Computed values

HSE06 on r2SCAN geometries run on a-InGaZnO₄ model prepared by cooling at 270 K/ps, O atom (bonded to 1 In, 1 Ga and 1 Zn; to 2 In, 1 Ga and 1 Zn without the defect; 2.96 Å from the defect) at an O vacancy (charge +2; the missing O was bonded to 1 In and 3 Zn; nearest metals Zn at 1.9 Å, Zn at 2.1 Å, In at 2.6 Å, Zn at 2.9 Å and Ga at 3.3 Å) (remark: such values missed their lab check; a learned potential made the glass; includes a lasting rearrangement of the glass; the sign means little, as η is near 1) finished: ¹⁷O quadrupole coupling constant (C_Q) = 2.15 MHz
LAK + Boltzmann transport with a constant relaxation time run on orthorhombic Ni₂BaP₄, structure optimized with r2SCAN, axes chosen so that c > b > a (remark: the same calculation in r2SCAN missed its lab check on Hall coefficients for a constant mean free path) finished: weak-field ordinary Hall coefficient at 295 K with the magnetic field along the a axis = 2.62 ×10⁻¹⁰ m³/C, low-field Hall coefficient R_0 for H ∥ b at T = 295 K = 5.82 ×10⁻¹⁰ m³/C, weak-field ordinary Hall constant at 295 K for a c-axis field (positive if hole-like) = 2.50 ×10⁻¹⁰ m³/C, low-field ordinary Hall constant at 295 K, averaged over field directions (positive if hole-like) = 3.65 ×10⁻¹⁰ m³/C
r2SCAN on HSE06 geometries run on wurtzite gallium nitride (P6₃mc), Sb atom occupying a N lattice site (SbN), charge +1, spin 1/2, about C1 symmetry, nucleus: Sb with 4 Ga at 2.40 to 2.48 Å, part of the defect and with the most spin finished: C_Q(¹²¹Sb) = -662 MHz, net unpaired spin inside the atomic Voronoi polyhedron = 0.366 electrons
RPBE//rev-vdW-DF2 run on the reaction cyclo[C(C)CCHCHCH]* → CCHCHCHCC* on Rh(211) finished: activation energy from the adsorbed reactant = 0.72 eV
transition-state theory on r2SCAN+rVV10 run on amorphous HfO2 with 6.7 OH per nm², carrying the product of O-H* + Ru(EtCp)2 → O-Ru(EtCp)* + EtCpH, reaction Ru(EtCp)* + H2 → RuH(EtCp)* + H* (with that H on an atom that held the fragment), 1.19 nm² cell, gas at 10 Pa (remark: not checked against measurements; one patch of a glass that a learned potential made; the adsorbed molecule has a nearly broken bond; the product can fall back, so it assumes a further step that takes 1 s; the reference surface relaxed to a lower form; with estimated vibrations) finished: log10(r_net / s⁻¹) per site at 150 °C, competing reactions neglected = -17.7, log10(r_net / s⁻¹) per site at 250 °C, competing reactions neglected = -16.3, log10(r_net / s⁻¹) per site at 350 °C, competing reactions neglected = -15.4, log10(r_net / s⁻¹) per site at 450 °C, competing reactions neglected = -14.7
r2SCAN+rVV10 run on pristine anatase TiO₂(101), etch step SF4(g) → F (on 1 Ti) + SF3 (on 1 O) (SF4 breaking its S-F bond), A_cell = 1.16 nm² (remark: not checked against measurements; no saddle was found; the barrier from the intact adsorbed state is unknown) finished: activation energy relative to the start of the reaction path = 0.00 eV
rev-vdW-DF2 run on substitutional B on the Se site in freestanding 2H-MoSe₂ monolayer (remark: a lower bound, as the guest's own compounds aren't counted; not checked against measurements) finished: zero-charge defect formation energy, molybdenum-rich growth conditions, α phase of boron as reference = 2.39 eV, zero-charge defect formation energy, selenium-rich growth conditions, α phase of boron as reference = 3.32 eV
r2SCAN run on ordered Hf₀.₅Zr₀.₅O₂ (Pc), N atom occupying an O lattice site (NO), polar orthorhombic phase, Hf and Zr in alternate (001) planes, charge -1, on the O site with 2 Hf at 2.12 to 2.24 Å and 2 Zr at 2.15 to 2.26 Å, atom: Zr with 6 O at 2.08 to 2.29 Å and 1 N at 2.10 Å, 2.1 Å from the defect finished: Zr Bader charge q (ground state) = 2.60 e, change in Zr Bader charge relative to the perfect crystal = -0.07 e
transition-state theory on rev-vdW-DF2//r2SCAN+rVV10 run on bare Ru(0001), H2 adsorbed on a full inhibitor layer of HCOOH (bound by HCOOH → CHO2* + ½ H2; 7.6 per nm²), 1.57 nm² cell, gas at 10 Pa (remark: r2SCAN+rVV10 missed its lab check on layers' densities and losses) finished: log10 of the fractional coverage of physisorbed or chemisorbed intact molecules in equilibrium with the gas at 250 °C, not counting reactions = -8.6
ωB97M-V//ωB97X-D3(BJ) run on gas-phase dissociative electron attachment e⁻ + MnMe(CO)3 → MnMe(CO)2⁻ + CO (remark: not checked against measurements; the double hybrid and the other functionals disagree; a ground state's spin is unsure; spin-contaminated) finished: thermochemical threshold at 0 K = -0.62 eV
RPBE ΔSCF on r2SCAN+rVV10 geometries run on uncovered (110) face of molybdenum, F atom (bonded to 2 Mo of the surface) of the adsorbed product of the step WF5* → WF4* + F* (earlier: WF6 dissociates at its bond to F), coverage 0.89 × 10¹⁴ cm⁻² (remark: its lab check passed, but had no case like this; the product may have lower forms) finished: E_B(F 1s) (E_F = 0, calibrated to one experimental line) = 684.13 eV
DD-PBE0 on HSE06 geometries run on quartz (silica) (P3₂21), C atom occupying a Si lattice site paired with a P atom occupying a Si lattice site (CSi–PSi), charge 0, spin 1/2, about C1 symmetry, nucleus: C with 3 O at 1.35 to 1.37 Å, part of the defect and with the most spin (remark: this charge is never the stable one) finished: A_iso(¹³C) = 505 MHz, dipolar ¹³C hyperfine coupling constant T (A∥ = a_iso + 2T) = 74.3 MHz, net unpaired spin inside the atomic Voronoi polyhedron = 0.680 electrons